{"compound": "terbium-doped tetragonal HfO2 (space group P42/nmc) with Tb on 12.5% of its cation sites and compensating vacancies on 3.12% of its O sites", "system": "stress-free, one quasi-random Hf28Tb4O62 cell", "method": "r²SCAN+rVV10", "remark": "not checked against measurements; the tetragonal cell is distorted, and is tetragonal only on average; 4f levels left out", "calculated E_gap (counting any defect levels) [eV]": 4.8}
{"compound": "Zr-doped rutile TiO2 (1 Zr replacing Ti in 8 formula units)", "system": "(110) film at 0% biaxial strain, space group C2/m", "method": "DFT-PBEsol", "remark": "not checked against measurements; for one orientation of the dopants", "calculated E_gap [eV]": 2.0}
{"compound": "zinc blende Al0.67Sc0.33N with Ga on 50% of the cation sites", "system": "stress-free, one quasi-random Ga24Sc16Al8N48 cell", "method": "DFT-PBEsol", "remark": "the same calculation in HSE06 missed its lab check", "calculated E_gap (counting any defect levels) [eV]": 2.8}
{"compound": "nonpolar layered hexagonal Al0.75Sc0.25N with its layers held flat and beryllium substituting for 4.17% of the cations and oxygen for 4.17% of the anions", "system": "stress-free, one quasi-random Al34Sc12Be2N46O2 cell", "method": "HSE06 on r²SCAN+rVV10 geometries", "remark": "this method missed its lab check", "calculated E_gap (counting any defect levels) [eV]": 3.1}
{"compound": "Ce-doped polar orthorhombic ZrO2 (Pca2₁) with Ce on 3.12% of cation sites", "system": "stress-free, one quasi-random Zr31CeO64 cell", "method": "HSE06 on r²SCAN+rVV10 geometries", "remark": "not checked against measurements", "calculated E_gap (counting any defect levels) [eV]": 4.0}
{"compound": "Ge-doped t-Hf0.5Zr0.5O2 (P42/nmc, 9.38% Ge on cation sites)", "system": "stress-free, one quasi-random Zr15Hf14Ge3O64 cell", "method": "DFT-HSE06", "remark": "not checked against measurements; the tetragonal cell is distorted, and is tetragonal only on average", "calculated E_gap (counting any defect levels) [eV]": 5.9}
{"compound": "polar orthorhombic (Pca21) ZrO2 with Ce on 6.25% of the cation sites", "system": "(111) film at 0% biaxial strain, one quasi-random Zr30Ce2O64 cell", "method": "HSE06 on r²SCAN+rVV10 geometries", "remark": "not checked against measurements", "calculated E_gap (counting any defect levels) [eV]": 4.0}
{"compound": "cubic (B1) Al0.75Sc0.25N with 6.25% Zn on the cation sublattice and 2.08% compensating vacancies on the N sublattice", "system": "stress-free, one quasi-random Al33Sc12Zn3N47 cell", "method": "HSE06 on r²SCAN+rVV10 geometries", "remark": "this method missed its lab check", "calculated E_gap (counting any defect levels) [eV]": 1.7}